{"formula": "zinc-blende boron nitride", "case": "Ta interstitial", "xc": "HSE06", "remark": "a lower state may be missing; not converged with the cell's size; the guest may have taken a host atom's site; this method missed its lab check on levels", "zero phonon line (hole capture at charge 0) [eV]": 3.57, "relaxation energy (hole capture at charge 0) [eV]": 0.83, "mean phonon energy (hole capture at charge 0) [meV]": 78, "lower bound on the Huang Rhys factor (hole capture at charge 0)": 10.7, "classical barrier to nonradiative capture (hole capture at charge 0) [eV]": 2.24, "emission peak if radiative (hole capture at charge 0) [eV]": 2.73}
{"formula": "MgCl2(10-14) slab", "case": "ligand transfer Cl* + SiI(CH3)3 → I* + SiCl(CH3)3, which hands I to a top Mg atom (originally bonded to 5 Cl), surface unit cell of 1.56 nm²", "xc": "HSE06-D3(BJ)//r²SCAN+rVV10", "remark": "not checked against measurements", "adsorption energy before reaction (negative if bound) [eV]": -0.76, "reaction energy (from the separated reactants to the separated products) [eV]": -0.11, "reaction energy (from the separated reactants to the adsorbed products, before desorption) [eV]": -0.20}
{"formula": "gaseous Zn(OAc)", "case": "name: (acetato)zinc", "xc": "binary-encounter-Bethe (BEB) theory on G0W0 levels//ωB97X-D3(BJ)", "remark": "not checked against measurements", "electron energy at the peak of the ionization cross section [eV]": 93}
{"formula": "gaseous SeH(OSiMe3)", "case": "name: hydrido(trimethylsiloxo)selenium", "xc": "ωB97X-D3(BJ)", "Hirshfeld charge on the Se atom [e]": 0.11, "Hirshfeld charge on the lone H on the central Se [e]": 0.04, "Hirshfeld charge on the trimethylsiloxo ligand [e]": -0.14}
{"formula": "the reaction Ru(dmpd)2(g) + 7/6 O2(g) → Ru(s) + 11/6 Hdmpd(g) + 7/6 CO2(g)", "case": "Hdmpd: 2,4-dimethyl-1,3-pentadiene, dmpd: 2,4-dimethylpentadienyl", "xc": "ωB97M-V with measured sublimation enthalpies", "remark": "this method missed its lab check", "reaction enthalpy at 298 K [eV]": -6.17}
{"formula": "isolated slab with 6 metal-atom layers built from bulk ferroelectric Pca21 HfO2 in the (010) orientation", "case": "polar axis c, 2×1 cell, bare, doped with 2 Y for Hf and 1 O vacancy per 53 Å² cell, dopants in the second cation layer at the face with the higher vacuum level before doping", "xc": "LDA on r²SCAN+rVV10 geometries", "remark": "not checked against measurements", "solution energy (taking up bixbyite Y2O3 and giving off monoclinic HfO2) [eV per Y]": -0.191, "change on doping in the vacuum-level step (face with the higher vacuum level before doping minus face with the lower vacuum level before doping) [eV]": -0.44}
{"formula": "α-cristobalite SiO2(101) surface with 4.9 single silanol groups per nm²", "case": "band of the symmetric Si-C stretch of CH3 bonded to Si (mixed with the symmetric Si-O stretch of O bonded to two Si; one mode per cell) at the reacting site before the step O-SiMe3* + AlCl3 → O-AlCl2* + SiMe3Cl (earlier: SiMe3(NMe2) binds at O-H and loses NMe2 as HNMe2), 1.6 nm² supercell", "xc": "PBEsol", "remark": "not checked against measurements; less sure, as it couples to atoms that were held; rough, from few k-points", "infrared intensity (per cell, summed over both in-plane directions) [km/mol]": 36}
{"formula": "perovskite SrZrO3 supercell of 8 formula units with 1 Zr replaced by Ca and 1 O removed", "case": "most stable of the configurations tested, unstressed, P1 space group", "xc": "r²SCAN+rVV10", "remark": "not checked against measurements", "effective coordination number of Zr": 5.8, "largest displacement of Zr from its ideal site [Å]": 0.20, "mean bond length of Ca [Å]": 2.211, "shortest bond of Ca [Å]": 2.179, "effective coordination number of Ca": 5, "largest displacement of Ca from its ideal site [Å]": 0.02}
{"formula": "tungsten mononitride (WN)", "sg": "Pm-3m", "case": "Re interstitial", "xc": "r2SCAN", "remark": "not checked against measurements; it pushes an atom of W off its site", "solution energy (against bulk Re) [eV]": 1.56}
{"formula": "M-phase (P21/c) ZrO2 (-111) film with 6 layers of metal ions and vacuum on both sides", "case": "adsorbate-free, 1 Mg substituted for Zr and 1 O removed per 44 Å² cell, Mg at the film center", "xc": "one-shot HSE06 on r²SCAN+rVV10 orbitals and geometries", "remark": "not checked against measurements", "solution energy (taking up rock-salt MgO and giving off monoclinic ZrO2) [eV per Mg]": 1.899}
{"formula": "tantalum nitride (TaN)", "sg": "P-62m", "case": "Zr diffusion by exchange with a vacancy, occupying the Ta lattice site, associated with a missing Ta atom", "xc": "r2SCAN", "remark": "not checked against measurements; may not be converged with the cell's size", "solute-vacancy binding energy (positive if they attract) [eV]": -0.20}
{"formula": "clean TiN(100)", "case": "one impact of a neutral 5 eV H atom, incident along the normal, aimed at a point 0.1 Å from the highest Ti atom, on a line that passes 0.10 Å from Ti 0.2 Å below the top and 0.10 Å from N 2.2 Å below the top, slab at 0 K", "xc": "r²SCAN molecular dynamics", "remark": "one trajectory, not a mean; leaves out the loss to the electrons, which may be larger", "greatest depth of the H (below the host's highest atom, negative above it) [Å]": -0.86, "closest approach of the projectile to any N atom [Å]": 2.20, "closest approach of the projectile to any Ti atom [Å]": 1.03, "greatest recoil energy of any of the slab's Ti atoms [eV]": 0.19, "greatest recoil energy of any of the slab's N atoms [eV]": 0.06}
{"formula": "Ti–O bond cleavage in Ti(OH)3-OTi(OH)3 (a cluster model of TiO2) by HCl in aqueous solution", "case": "1 M pre-complexed etchant, +3 explicit H2O, new metal-ligand bond forms first", "xc": "ωB97M-V/SMD//B3LYP-D4", "remark": "this method missed its lab check; the metal has fewer neighbors than in many solids, so may react far more easily than its film; the metal may hold too few waters; ωB97M-V's barriers on metals are below measured ones; forms with a further bridge, which can be much lower, were left out", "continuum solvation part of the Gibbs energy barrier at 25 °C [kJ/mol]": -10.4, "zero-point part of the Gibbs energy barrier at 25 °C [kJ/mol]": 5.4, "thermal enthalpy part of the Gibbs energy barrier at 25 °C [kJ/mol]": -1.7, "entropic (-TΔS) part of the Gibbs energy barrier at 25 °C [kJ/mol]": 5.1}
{"formula": "bare Ir(111)", "case": "ordered monolayer of the phosphonic acid C6H6F9O3P (R-PO(OH)2 → RPO3H* + ½ H2, R = 1H,1H,2H,2H-perfluorohexyl)", "xc": "optB88-vdW on rev-vdW-DF2 geometries", "remark": "this kind of calculation missed its lab check", "packing density with the lowest energy per molecule (out of 2.24, 2.62 and 3.14) [molecules/nm²]": 3.14}
{"formula": "second TS in the aqueous Mo-O bond-breaking reaction between H3PO4 and the MoO2(OH)-OMoO2OH cluster model of MoO3", "case": "1 further explicit water, etchant at 1 mol/L, a path on which the metal first binds the new group; at this point: Mo-O breaks and H transfer", "xc": "ωB97M-V/SMD//B3LYP-D4", "Mo-O Wiberg bond order (bond to the leaving group)": 0.28, "intrinsic atomic orbital charge on the central Mo [e]": 1.93, "intrinsic atomic orbital charge on the leaving O [e]": -0.76}
{"formula": "gallium nitride (GaN)", "case": "Ga-site Cr, charge -1, spin 2, about C3v symmetry, nucleus: N with 3 Ga at 1.89 to 1.91 Å and 1 Cr at 2.10 Å, 2.1 Å from the atom with the most spin, mean of 3 alike", "xc": "DD-PBE0 on HSE06 geometries", "isotropic ¹⁴N hyperfine coupling a [MHz]": -0.11, "axial ¹⁴N hyperfine coupling b (A∥ = a + 2b) [MHz]": -0.34, "quadrupole coupling eQVzz/h of ¹⁴N [MHz]": -1.64, "net spin on the atom (in its Voronoi cell) [electrons]": 0.050}
{"formula": "zircon-type ZrSiO4", "case": "P–N defect pair (P_Si–N_O), charge -2, Cs symmetry, local vibrational mode: the highest of 3, mainly a stretch of P-N", "xc": "HSE06 at r²SCAN's lattice", "remark": "its lab check passed, but had no case like this; may lie within the host's longitudinal optical band", "harmonic wavenumber [cm-1]": 1159}
{"formula": "amorphous In-Ga mixed oxide with a molar In-to-Ga ratio of 1:5", "case": "O atom (bonded to 1 In and 2 Ga; to 3 Ga without the defect; 3.52 Å from the defect) at an O vacancy holding two H (charge +2; as one H on metal and a hydroxyl; the missing O was bonded to 3 Ga; nearest metals Ga at 1.8 Å, Ga at 2.1 Å, Ga at 2.1 Å, Ga at 3.1 Å and Ga at 3.6 Å)", "xc": "HSE06 on r²SCAN geometries", "remark": "such values missed their lab check; a learned potential made the glass", "quadrupole coupling C_Q of ¹⁷O [MHz]": -4.56}
{"formula": "the second intermediate in the aqueous cleavage of the Si-N bond of Si(NH2)(OH)2-NHSiH3 (a cluster model of silicon nitride) by H2F3⁻", "case": "3 further explicit waters, etchant at 1 mol/L, associative path; at this point: adduct", "xc": "B3LYP-D4/C-PCM", "Si-N distance (bond to the leaving group) [Å]": 1.966, "Si-F distance (new bond) [Å]": 1.647, "angle between the new bond and the bond to the leaving group [degrees]": 89}
{"formula": "elementary step SiH2Cl2(ads) → SiH2Cl(ads) + Cl(ads) on Ni-terminated δ-Ni2Si(100) (cell axes b < a < c) at Ni precoverage of 22.9 nm⁻²", "case": "1.05 nm² surface supercell", "xc": "harmonic transition-state theory on RPBE//rev-vdW-DF2", "remark": "an adsorbed state may be short-lived; it may split as it lands; the path may rise further; only an estimate, as no saddle converged; further bonds break past the saddle", "log10 of the forward rate constant in s⁻¹ (200 °C)": 11.5, "log10 of the forward rate constant in s⁻¹ (300 °C)": 11.7, "log10 of the forward rate constant in s⁻¹ (400 °C)": 11.8}
{"formula": "amorphous Ga2O3", "case": "Ga atom (bonded to 5 O; 3.79 Å from the defect) at interstitial H (charge +1; as a hydroxyl; nearest metals Ga at 2.3 Å, Ga at 2.4 Å, Ga at 2.7 Å, Ga at 2.7 Å and Ga at 3.0 Å)", "xc": "r2SCAN", "remark": "not checked against measurements; a learned potential made the glass; without the cell's charged background, about 0.2 eV higher per unit of positive charge; with the core hole its sign may differ", "initial-state Ga 1s binding-energy shift (relative to its element's mean in the defect-free film) [eV]": 0.20, "initial-state Ga 1s binding-energy shift (relative to the same atom without the defect) [eV]": 0.05}
{"formula": "(101) face of fluorinated anatase TiO2 (terminal F: 5.2 per nm², bridging F: 5.2 per nm²) after 1.7 O per nm² were each replaced by 2 F atoms", "case": "surface unit cell of 1.16 nm²", "xc": "rev-vdW-DF2//r²SCAN+rVV10", "remark": "a rebuilt layer, which a real surface needn't reach", "shift of the vacuum level from the unmodified surface (against the potential deep in the slab) [eV]": 0.09}
{"formula": "a free-standing (101) film of 8 cation layers cut from polar orthorhombic (Pca21) HfO2", "case": "polar axis c, with 1 × (O replaced by N on the positive face and H⁺ added on the negative face) per 36 Å² cell", "xc": "HSE06 on r²SCAN+rVV10 geometries", "remark": "not checked against measurements; the bare film is only metastable; sensitive to the arrangement of H", "change in ionisation energy from the bare film (from the bulk band edge, mean of both faces) [eV]": -0.35}
{"formula": "amorphous In-Ga mixed oxide with a molar In-to-Ga ratio of 1:2", "case": "O atom (neighbours Ga at 1.88 Å (which has 5 O), Ga at 1.92 Å (5 O), In at 2.06 Å (5 O)), pristine, quenched model 8, 1 eV broadening, energies calibrated against the measured ZnO peak", "xc": "LAK with a full core hole on r²SCAN geometries", "remark": "not checked against measurements; a learned potential made the glass", "peak cross-section of the O K-edge absorption (1st of 3 peaks) [Mb]": 1.09, "peak cross-section of the O K-edge absorption (2nd of 3 peaks) [Mb]": 0.82, "peak cross-section of the O K-edge absorption (3rd of 3 peaks) [Mb]": 0.77}